r²SCAN+U and HSE06 predicts that Cu₂NiSiO₅ in C2/m has a highest polar longitudinal frequency of 1017 cm-1.
r²SCAN+U gives MgAlCrO₄ spinel in Imma (600 K) a cubic forces at classical thermal displacements percent of harmonic of 19, a four phonon percent of heat carrying phonons scattering of 5 and a tunnelling percent of conductivity of 4.
DFT-r2SCAN predicts that Y₂Ru₂O₇ pyrochlore (600 K) has a frequency below which heat is carried (50%) of 59 cm-1 and a frequency below which heat is carried (90%) of 189 cm-1.
r²SCAN + spin-orbit coupling gives BaAuGa in P2₁3 (remark: The undoped crystal's own electrons and holes change the coefficient by 10 μV/K or more up to 10²¹ per cm³ at 300 K, up to 10²¹ at 600 K and up to 10²¹ at 900 K, and the second set's often at heavier doping and lower temperature too. Those values hang on the overlap, and on giving electrons and holes the same relaxation time. r2SCAN can close a real gap. HSE06 gives these bands no gap) a undoped Seebeck coefficient (300 K) of 13 μV/K, a undoped Seebeck coefficient (600 K) of 24 μV/K and a undoped Seebeck coefficient (900 K) of 32 μV/K.